{"formula": "wurtzite AlN", "case": "P-on-Al substitution (P_{Al}), total magnetic moment 0 μB for q = +2 and 1 μB for q = +1", "xc": "DD-r2SCAN", "remark": "one charge is never the lowest (negative U); such values missed their lab check", "energy released on relaxing charge state +2 from the equilibrium geometry of charge state +1 to its own [eV]": 2.06, "S_HR in charge state +2, from the geometry of charge state +1": 30, "ħω_eff, charge state q = +2, along the +2/+1 configuration coordinate [meV]": 66, "ħω_eff, charge state q = +1, along the +2/+1 configuration coordinate [meV]": 61, "PL FWHM (0 K, hole capture, initial charge +1) [eV]": 0.87}
{"formula": "zinc-blende InP", "sg": "F-43m", "case": "Se on P's site next to a vacancy of In, charge -1, spin 1/2, about Cs symmetry, nucleus: P with 4 In at 2.56 to 2.58 Å, 4.06 Å from the atom with the most spin, mean of 2 alike", "xc": "DD-PBE0 on HSE06 geometries", "spin-up minus spin-down electron count in the atom's Voronoi cell [electrons]": 0.045}